- ordered AlAs0.2Sb0.2P0.6 (Pm): DFT (PBEsol) electron effective mass 0.29 electron masses
- S (P3221): revPBE+D3(BJ) electron effective mass 1.16 electron masses
- Ga2TeS (R3m), sheet, 1 layer: r2SCAN+D3(BJ) electron effective mass 0.21 electron masses
- ordered Si0.25Ge0.75SSe (P1): DFT-LDA electron effective mass 0.52 electron masses
- CdMnTe2 (P3m1): PBE+U (remark: not the ground state) electron effective mass 0.09 electron masses
- ordered AlP0.25As0.75 (Pm): r2SCAN meta-GGA (remark: doubtful) electron effective mass 0.31 electron masses
- rock-salt PbTe (Fm-3m): DFT (PBEsol) electron effective mass 0.12 electron masses; vs lab value: electron mass 0.22 m_e (300 K)
- Li5 O6 Re1 (C2/m): DFT (PBEsol) electron effective mass 1.52 electron masses
- ordered ZnSe0.2Te0.8 (R3m): DFT (PBE) electron effective mass 0.10 electron masses
- ScAlO3 (R3c): DFT-LDA electron effective mass 3.09 electron masses
- Cl6 Pb1 Zn1, isolated sheet: r2SCAN meta-GGA electron effective mass 1.79 electron masses
- Cd4 Mg2 S1 Se5 (P3m1): DFT (PBEsol) electron effective mass 0.11 electron masses
- ScInN2 (P4/mmm): DFT-LDA electron effective mass 0.12 electron masses
- Sb2 Se3 (Pnma): RPBE+D3 electron effective mass 0.18 electron masses; vs lab value: electron mass 2.2 m_e
- SbSI (Pnma): PBE+D3(BJ) electron effective mass 0.33 electron masses
- SnSSe (C2/m), sheet, 1 layer: PBEsol+D3 (remark: doubtful) electron effective mass 0.32 electron masses